Calculated properties

Q: What does PBEsol+DMFT give for HfTaMn2 in P4/mmm?
A: The maximum long-time d-shell magnetic moment in the paramagnetic phase is 0.265 Bohr magnetons, the max. d-shell μ_inst is 1.826 Bohr magnetons and the mass enhancement factor is 1.339.

Task: estimate the LDA result for Ba4Se10Zr3 in I4/mmm, no. 139 (remark: doubtful: it includes the strain energy of another functional's geometry).
Answer: E_f -1.67 eV atom⁻¹